We ran r2SCAN meta-GGA on Cu2MnSiSe4 (Pmn21, no. 31) (remark: doubtful: it includes the strain energy of another functional's geometry) and found that its enthalpy of formation is -0.51 eV/atom.
We ran r2SCAN meta-GGA on Cs3OsS4 (I4/mmm) and found that its enthalpy of formation is -0.71 eV/atom.